Calculated properties

[r²SCAN] orthorhombic V3C2 (space group Cmcm): exothermicity of the reaction with Mg(s) = 0.00 eV per Mg atom, first-step mass gain due to Mg uptake = 0.0 %
[r²SCAN] ScFeAl (space group Amm2): exothermicity of the reaction with Mg(s) = 0.00 eV per Mg atom, first-step mass gain due to Mg uptake = 0.0 %
[r²SCAN] cubic VC: exothermicity of the reaction with Mg(s) = 0.00 eV per Mg atom, first-step mass gain due to Mg uptake = 0.0 %
[r²SCAN] tetragonal NaPd4Zn8 (space group I4/mmm) (remark: the crystal is unstable): exothermicity of the reaction with Mg(s) = 0.59 eV per Mg atom
[r²SCAN] trigonal Sc2Hf3N4 (space group P-3m1): exothermicity of the reaction with Mg(s) = 0.00 eV per Mg atom, first-step mass gain due to Mg uptake = 0.0 %
[r²SCAN] monoclinic ZrO2 (space group P21/c), species: Mg, start: crystal: exothermicity of the reaction with Mg(s) = 0.53 eV per Mg atom, first-step mass gain due to Mg uptake = 19.7 %
[r²SCAN] MgZrGa2 (space group P4/mmm) (remark: the crystal is unstable): exothermicity of the reaction with Mg(s) = 0.13 eV per Mg atom
[r²SCAN] cubic Sc3GaN (space group Pm-3m): exothermicity of the reaction with Mg(s) = 0.00 eV per Mg atom, first-step mass gain due to Mg uptake = 0.0 %